{"compound": "bare tetragonal SrTiO3(001), TiO2-ended", "system": "ordered monolayer of the thiol C10H5F17S (R-SH → RS* + H*, R = 1H,1H,2H,2H-perfluorodecyl, H* on a surface anion), grafting density 1.65 molecules/nm², 1 per simulation cell", "method": "rev-vdW-DF2", "N_gauche in the tails [per cell]": 1, "average number of bonds to the surface [per molecule]": 2, "adsorbate–surface S–Ti bond length [angstrom]": 2.35, "adsorbate–surface F–Ti bond length [angstrom]": 2.45}
{"compound": "(001) face of bare monoclinic ZrO2", "system": "ordered monolayer of the sulfonic acid C12H26O3S (R-SO3H → RSO3* + H*, R = dodecyl, H* on a surface anion), grafting density 3.73 molecules/nm², 1 per simulation cell", "method": "rev-vdW-DF2", "N_gauche in the tails [per cell]": 0, "average number of bonds to the surface [per molecule]": 3, "average O(molecule)–Zr(surface) bond distance [angstrom]": 2.39}
{"compound": "pristine (111) facet of Al", "system": "ordered monolayer of the phosphonic acid C12H27O3P (R-PO(OH)2 → RPO3H* + ½ H2, R = dodecyl), grafting density 4.84 molecules/nm², 1 per simulation cell", "method": "rev-vdW-DF2", "N_gauche in the tails [per cell]": 0, "average number of bonds to the surface [per molecule]": 2, "average O(molecule)–Al(surface) bond distance [angstrom]": 1.96}
{"compound": "clean β-Ga2O3(010) slab", "system": "ordered monolayer of the thiol C12H26S (R-SH → RS* + H*, R = dodecyl, H* on a surface anion), grafting density 1.46 molecules/nm², 1 per simulation cell", "method": "rev-vdW-DF2", "N_gauche in the tails [per cell]": 0, "average number of bonds to the surface [per molecule]": 2, "average S(molecule)–Ga(surface) bond distance [angstrom]": 2.38}
{"compound": "bare Au(111)", "system": "ordered monolayer of the alkyne C12H5F17 (R-C≡CH → RCC* + ½ H2, R = 1H,1H,2H,2H-perfluorodecyl), 2.75 molecules per nm², 1 per cell", "method": "rev-vdW-DF2", "remark": "without the herringbone reconstruction", "N_gauche in the tails [per cell]": 0, "average number of bonds to the surface [per molecule]": 4, "average C(molecule)–Au(surface) bond distance [angstrom]": 2.30}
{"compound": "pristine (100) facet of Cu", "system": "ordered monolayer of the alcohol C8H18O (R-OH → RO* + ½ H2, R = octyl), grafting density 5.26 molecules/nm², 2 per simulation cell", "method": "rev-vdW-DF2", "N_gauche in the tails [per cell]": 0, "average number of bonds to the surface [per molecule]": 3, "average O(molecule)–Cu(surface) bond distance [angstrom]": 2.10}
{"compound": "bare RuAl(110)", "system": "ordered monolayer of the phosphonic acid C6H6F9O3P (R-PO(OH)2 → RPO3H* + ½ H2, R = 1H,1H,2H,2H-perfluorohexyl), 2.28 molecules per nm², 2 per cell", "method": "rev-vdW-DF2", "remark": "r2SCAN+rVV10's magnetism here may be an artefact", "N_gauche in the tails [per cell]": 0, "average number of bonds to the surface [per molecule]": 3.5, "average O(molecule)–Al(surface) bond distance [angstrom]": 1.96, "average O(molecule)–Ru(surface) bond distance [angstrom]": 2.42}
{"compound": "pristine (111) facet of Ni", "system": "ordered monolayer of the sulfonic acid C4H10O3S (R-SO3H → RSO3* + ½ H2, R = butyl), grafting density 3.85 molecules/nm², 1 per simulation cell", "method": "rev-vdW-DF2", "N_gauche in the tails [per cell]": 0, "average number of bonds to the surface [per molecule]": 2, "average O(molecule)–Ni(surface) bond distance [angstrom]": 1.96}
{"compound": "bare TiO2(110) in the rutile structure", "system": "ordered monolayer of the phosphonic acid C12H24F3O3P (R-PO(OH)2 → RPO3H* + H*, R = 12,12,12-trifluorododecyl, H* on a surface anion), grafting density 2.61 molecules/nm², 1 per simulation cell", "method": "rev-vdW-DF2", "remark": "sensitive to the slab's thickness", "N_gauche in the tails [per cell]": 0, "average number of bonds to the surface [per molecule]": 2, "average O(molecule)–Ti(surface) bond distance [angstrom]": 2.04}
{"compound": "pristine (111) facet of Pt", "system": "ordered monolayer of the alcohol C10H5F17O (R-OH → RO* + ½ H2, R = 1H,1H,2H,2H-perfluorodecyl), grafting density 2.5 molecules/nm², 1 per simulation cell", "method": "rev-vdW-DF2", "N_gauche in the tails [per cell]": 0, "average number of bonds to the surface [per molecule]": 1, "adsorbate–surface O–Pt bond length [angstrom]": 2.00}
{"compound": "Si(111), with one OH on each top Si atom", "system": "ordered monolayer of the silanetriol C10H7F17O3Si (O-H* + R-Si(OH)3 → O-Si(OH)2R* + H2O, R = 1H,1H,2H,2H-perfluorodecyl), grafting density 3.13 molecules/nm², 2 per simulation cell", "method": "rev-vdW-DF2", "remark": "the silanes aren't cross-linked", "N_gauche in the tails [per cell]": 0, "average number of bonds to the surface [per molecule]": 1, "average Si(molecule)–O(surface) bond distance [angstrom]": 1.63}
{"compound": "bare Co(0001)", "system": "ordered monolayer of the phosphonic acid C12H24F3O3P (R-PO(OH)2 → RPO3H* + ½ H2, R = 12,12,12-trifluorododecyl), 4.76 molecules per nm², 1 per cell", "method": "rev-vdW-DF2", "N_gauche in the tails [per cell]": 0, "average number of bonds to the surface [per molecule]": 2, "average O(molecule)–Co(surface) bond distance [angstrom]": 2.05}
{"compound": "hydroxylated rutile SnO2(110), with 4.7 terminal OH and 4.7 bridging OH per nm²", "system": "ordered monolayer of the aminosilane C8H21NSi (O-H* + R-SiMe2(NMe2) → O-SiMe2R* + HNMe2, R = butyl), 2.33 molecules per nm², 1 per cell", "method": "rev-vdW-DF2", "remark": "sensitive to the slab's thickness", "N_gauche in the tails [per cell]": 0, "average number of bonds to the surface [per molecule]": 1, "adsorbate–surface Si–O bond length [angstrom]": 1.69}